DFT results

In incorporated on the Al sublattice in ScAl7N8 [Cm, no. 8] (atomically ordered alloy, substitution at the 2a Wyckoff site, 4 neighbouring N atoms, average site–N distance 1.91 Å) was studied in HSE (remark: this charge state isn't settled), where its In–N nearest-neighbour bond length for charge +1 equals 2.07 Å, its In displacement from the ideal lattice site, charge state +1 equals 0.06 Å, its In–N nearest-neighbour bond length for charge 0 equals 2.09 Å, its In displacement from the ideal lattice site, charge state 0 equals 0.03 Å, its In–N nearest-neighbour bond length for charge -1 equals 2.14 Å and its In displacement from the ideal lattice site, charge state -1 equals 0.16 Å. In incorporated on the Si sublattice in beta-Si3N4 [P6_3/m, no. 176] was studied in DD-RSH-CAM, where its In–N nearest-neighbour bond length for charge 0 equals 2.00 Å, its In displacement from the ideal lattice site, charge state 0 equals 0.13 Å, its In–N nearest-neighbour bond length for charge -1 equals 2.02 Å, its In displacement from the ideal lattice site, charge state -1 equals 0.09 Å, its In–N nearest-neighbour bond length for charge -3 equals 2.18 Å and its In displacement from the ideal lattice site, charge state -3 equals 1.89 Å. In incorporated on the Ta sublattice in Ta3N5 [Cmcm, no. 63] (8f Wyckoff site, 6 N neighbours, mean distance 2.09 Å) was studied in HSE (remark: this charge state isn't settled), where its In–N nearest-neighbour bond length for charge +4 equals 2.03 Å, its In displacement from the ideal lattice site, charge state +4 equals 0.24 Å, its In–N nearest-neighbour bond length for charge -2 equals 2.08 Å and its In displacement from the ideal lattice site, charge state -2 equals 0.10 Å.